ωB97M-V//ωB97X-D3(BJ) run on gas-phase ion-pair formation e⁻ + BF3(py) → BF3⁻ + pyridine⁺ + e⁻, py: pyridine (remark: not checked against measurements) finished: thermodynamic energy threshold E_thr at 0 K = 10.70 eV
B2GP-PLYP-D3(BJ)//ωB97X-D3(BJ) run on the gas-phase dissociative ionization e⁻ + BF(OH2) → BF⁺ + H2O + 2 e⁻ (remark: not checked against measurements; the neutral has a lower form) finished: thermodynamic energy threshold E_thr at 0 K = 10.92 eV
CCSD(T)//ωB97X-D3(BJ) run on ionizing collision of an electron with a free BHFCl molecule producing BHF + Cl⁺ + 2e (remark: not checked against measurements) finished: thermodynamic energy threshold E_thr at 0 K = 18.18 eV
B2GP-PLYP-D3(BJ)//ωB97X-D3(BJ) run on the gas-phase dissociative ionization e⁻ + AcOH → HOCO⁺ + CH3 + 2 e⁻, parent molecule: acetic acid (remark: this method's mean absolute error is over its lab check's limit) finished: thermodynamic energy threshold E_thr at 0 K = 11.94 eV
CCSD(T)//ωB97X-D3(BJ) run on gas-phase dissociative electron attachment e⁻ + EtCpH → C5H5⁻ (SMILES [C]1=CC=CC1) + C2H5, parent molecule: 1-ethylcyclopentadiene (remark: not checked against measurements) finished: thermodynamic energy threshold E_thr at 0 K = 3.29 eV
r2SCAN-D4//ωB97X-D3(BJ) run on gas-phase ion-pair formation e⁻ + SnH3Ph → SnH3⁻ + Ph⁺ + e⁻ (remark: not checked against measurements) finished: thermodynamic energy threshold E_thr at 0 K = 9.40 eV
B2GP-PLYP-D3(BJ)//ωB97X-D3(BJ) run on gas-phase ion-pair formation e⁻ + SnMe2(SiH3) → SnMe2⁺ + SiH3⁻ + e⁻ (remark: not checked against measurements) finished: thermodynamic energy threshold E_thr at 0 K = 8.04 eV
r2SCAN-D4//ωB97X-D3(BJ) run on gas-phase dissociative ionization e⁻ + SiPhCl3 → SiPhCl2 + Cl⁺ + 2 e⁻ (remark: not checked against measurements) finished: thermodynamic energy threshold E_thr at 0 K = 17.63 eV
r2SCAN-D4//ωB97X-D3(BJ) run on gas-phase dissociative electron attachment e⁻ + NC4H8 → C4H7N (SMILES C1=NCCC1) + H⁻, parent molecule: the neutral radical of the pyrrolidino ligand (remark: not checked against measurements) finished: thermodynamic energy threshold E_thr at 0 K = 0.79 eV
r2SCAN-D4//ωB97X-D3(BJ) run on gas-phase dissociative electron attachment e⁻ + V(O)Me3 → V(O)Me2 + CH3⁻ (remark: not checked against measurements) finished: thermodynamic energy threshold E_thr at 0 K = 2.63 eV
r2SCAN-D4//ωB97X-D3(BJ) run on gas-phase dissociative ionization e⁻ + Ir(Me-amd)(CO) → Ir(Me-amd)⁺ + CO + 2 e⁻, Me-amd: N,N'-dimethylacetamidinato (remark: not checked against measurements) finished: thermodynamic energy threshold E_thr at 0 K = 9.50 eV
PBE0-D3(BJ)//ωB97X-D3(BJ) run on gas-phase ion-pair dissociation e⁻ + SiHFClI → SiHClI⁺ + F⁻ + e⁻ (remark: not checked against measurements) finished: thermodynamic energy threshold E_thr at 0 K = 10.63 eV
PBE0-D3(BJ)//ωB97X-D3(BJ) run on gas-phase dissociative ionization e⁻ + Hacac → CH3C(O)CHC(CH2)OH + H⁺ + 2 e⁻, parent molecule: acetylacetone (enol) finished: thermodynamic energy threshold E_thr at 0 K = 17.38 eV
ωB97M-V//ωB97X-D3(BJ) run on gas-phase dissociative ionization e⁻ + TiCl(NMe2)2 → TiCl(NMe2)⁺ + NMe2 + 2 e⁻ (remark: not checked against measurements) finished: thermodynamic energy threshold E_thr at 0 K = 10.15 eV
PBE0-D3(BJ)//ωB97X-D3(BJ) run on the gas-phase dissociative electron attachment e⁻ + SnMe3(OPh) → SnMe2(OPh) + CH3⁻ (remark: not checked against measurements) finished: thermodynamic energy threshold E_thr at 0 K = 2.91 eV
r2SCAN-D4//ωB97X-D3(BJ) run on reaction MoF3Cl3(g) + e⁻ → MoF2Cl3⁻(g) + F(g) (remark: not checked against measurements) finished: thermodynamic energy threshold E_thr at 0 K = -0.14 eV